According to DFT-HSE06, Cl on O's site next to Zr on Al's site in alpha-Al2O3 [R-3c] (remark: Cl_O–Zr_Al(-1) has rearranged away from the named sites; the host may rearrange around Cl_O–Zr_Al(-1)) has a net spin moment at charge -1 of 1 μ_B.
According to DFT-HSE06, S_{C}–Hᵢ in 4H-silicon carbide [P6₃mc] has a net spin moment at charge +1 of 0 μ_B.
According to DFT-HSE06, S on O's site next to Sc on Hf's site in monoclinic HfO2 [P21/c] (remark: the host may rearrange around S_O–Sc_Hf(+7); S_O–Sc_Hf(+7) may not be converged; a level of S_O–Sc_Hf may be missing) has a net spin moment at charge +7 of 0 μ_B.
According to DFT-HSE06, S_{O}–Sn_{Si} in low quartz (silicon dioxide) (remark: S_O–Sn_Si(+3) may not be converged) has a net spin moment at charge +3 of 1 μ_B.